Calculated properties

[PBE+D3(BJ)] KLaSn2O6 (P4/mmm), +2% uniaxial strain along [001] (remark: doubtful): mh* (harmonic average over directions) = 1.786 m_e